| Formula | Symmetry | System | Functional | Remark | Result |
|---|---|---|---|---|---|
| Al$_2$CdMgSc$_4$ | R$\bar{3}$m, rhombohedral | under biaxial strain of -1% in the (10$\bar{1}$0) plane | LDA | - | density of states within about 0.2 eV of the Fermi energy 0.716 states/eV per atom; strain-induced change in total energy 2.046 meV/atom; average of the two in-plane principal stresses (tension taken as positive) -1.708 GPa |
| Co$_2$HfSi$_2$ | I4/mmm, tetragonal | - | WC | - | density of states within about 0.2 eV of the Fermi energy 0.523 states/eV per atom |
| GeSi | P6$_3$/mmc, hexagonal | - | PW91 | - | density of states within about 0.2 eV of the Fermi energy 0.365 states/eV per atom; mean Fermi velocity ⟨v$_F$⟩ 11.05 10⁵ m/s |
| NiSe | P4$_2$/mmc, tetragonal | +3% [001] uniaxial strain, lateral dimensions fixed | LDA+SOC | doubtful: the average over energy may be far from the value at the Fermi level itself, and can even change the other way | density of states within about 0.2 eV of the Fermi energy 0.812 states/eV per atom |